Calculated properties

PbMoF6 (space group No. 87)
functional: OFR2
calculated bandgap energy: 0.00 eV

BaCrS2 (space group P4/nmm), spins up-down-up-down
functional: HSE06
calculated bandgap energy: 1.76 eV